Calculated properties

Task: estimate the revPBE0 result for RaBi2O6 (space group #162).
Answer: theoretical band-gap energy 3.4 eV

Q: What does sX-LDA give for GeSi2 (space group #141)?
A: The theoretical band-gap energy is 0.7 eV.

Task: estimate the DFT-HSE06 result for ZrTa2W (space group P4/mmm).
Answer: theoretical band-gap energy 0.0 eV

Q: What does WC give for Zr6Nb (space group #148)?
A: The theoretical band-gap energy is 0.0 eV.

Task: estimate the DFT-HSE06 result for Ti2Bi (space group I4/mmm) (+3% biaxial strain in the (100) plane).
Answer: theoretical band-gap energy 0.0 eV

Q: What does DFT-HSE06 give for CsKZnSiTe4 (space group #23)?
A: The theoretical band-gap energy is 1.9 eV.

Experimentally, unstrained Gd2O3 (Ia-3) has a band gap of 5.5 eV.
Task: estimate the HISS result for hexagonal Gd2O3 (space group P-3m1) (-1.2% biaxial strain in the (10-10) plane) (remark: doubtful: the k-points may have missed a band edge, or a crossing of bands).
Answer: theoretical band-gap energy 6.2 eV

Task: estimate the vdW-DF-cx result for Li4CuBr5 (space group #160).
Answer: theoretical band-gap energy 1.9 eV

Q: What does LAK give for Be2Sn2P3As (space group #5)?
A: The theoretical band-gap energy is 1.4 eV.

Q: What does PBEsol+DMFT give for ScNi2Si (space group #194)?
A: The theoretical band-gap energy is 0.0 eV.

Q: What does OFR2 give for ordered AlSb0.25As0.75 (space group #221)?
A: The theoretical band-gap energy is 0.0 eV.

Task: estimate the GW (G0W0 from HSE06) result for Cu2GaAlOSe3 (space group #1) (constrained to the Cu2InAlOSe3 lattice).
Answer: theoretical band-gap energy 1.7 eV